DFT results

Pt (Fm-3m, No. 225) by DFT (PBEsol) → bulk elastic modulus 293 GPa; vs measured: bulk modulus = 279 GPa
LiLaCdP2 (Pmmm, No. 47) by AM05 (remark: doubtful) → mean density of states in a window of roughly ±0.2 eV centred on EF 0.258 states/eV per atom